NbY in #187
functional: DFT-PBE
lowest zone-center optical phonon frequency (negative if imaginary): 61.37 cm-1

ordered Hf$_{0.5}$Ti$_{0.5}$N in #123, at 2 GPa
functional: PET-OMat-S (machine-learned potential)
lowest zone-center optical phonon frequency (negative if imaginary): 196.0 cm-1

SbTaC$_{2}$ in #160
functional: DFT (LDA)
lowest zone-center optical phonon frequency (negative if imaginary): 72.65 cm-1

ordered Sc$_{0.5}$In$_{0.5}$N in #31
functional: DFT-PBEsol
lowest zone-center optical phonon frequency (negative if imaginary): 97.35 cm-1
average electronic part of the relative permittivity: 6.977
polarization-averaged long-wavelength refractive index: 2.641